Calculations on GeAs<sub>2</sub>Te<sub>4</sub> (space group R-3m, No. 166) with HSE06 yield a calculated band-gap energy of 0.5 eV. Calculations on Ta<sub>2</sub>ZrHfSe<sub>8</sub> (space group C2/m, No. 12) with vdW-DF-cx (remark: doubtful: it includes the strain energy of another functional's geometry) yield an E<sub>form</sub> of -1.1 eV atom⁻¹. With r2SCAN, we obtain for NiPtCoMn (space group Pmmm, No. 47) (under biaxial strain of -0.75% in the (001) plane) a magnetization M of 1.7 μB/atom. With PBEsol, we obtain for La<sub>3</sub>AsO<sub>6</sub> (space group R-3, No. 148) a compression modulus of 123 GPa.